Calculated properties

hybrid DFT (HSE06) gives ordered GaP₀.₆Sb₀.₄ (space group #160) (+1.6% uniaxial strain along [11-20]) a theoretical lowest direct band-gap energy E_dir of 0.308 eV, a strain energy of 2.607 meV atom⁻¹ and a uniaxial tensile stress (negative in compression) of 2.087 GPa.

TM gives Nb₄N₂PAs (space group #187) a ΔEf of -0.93 eV/atom.

DFT (r2SCAN) gives ScTaO₄ (scandium orthotantalate) (space group #109) a direction-averaged hole mass mh (harmonic mean) of 2.138 m_0.

DFT (r2SCAN) gives Al₆ScY (space group #187) a phonon contribution to the basal-plane electrical resistivity at 300 K of 21.86 μΩ cm, a ρph(300 K) along c of 12.33 μΩ cm, an e-ph coupling constant of 0.306 and a mean free path of electrons at 300 K of 10.20 nm.

LDA+U predicts that VNaK₂O₈ (space group #121) (remark: doubtful: the cell and its end members may not have kept one structure) has a K₃VO₈–Na₃VO₈ mixing energy (I4̄2m endmembers as reference) of 18.76 meV atom⁻¹.

DFT-PBEsol predicts that MnGe4 (space group Im-3m) has a density of states within about 0.4 eV of the Fermi energy of 0.609 states/eV per atom, a spin polarization near EF of 5.16 %, a Γ-point frequency of the computational cell's topmost phonon branch of 312.8 cm-1, a max. atomic spin moment ms of 2.369 Bohr magnetons, an isotropic shear modulus μ (Hill approximation) of 36.14 GPa and a VRH-averaged elastic modulus E of 92.60 GPa.

DFT (r2SCAN) predicts that ordered In₀.₈Al₀.₂N (space group #160) has a V/N of 14.5 Å³/atom.

mBEEF predicts that Al₂Pt₂LaZn (space group #164) has a ΔEf of -1.04 eV/atom.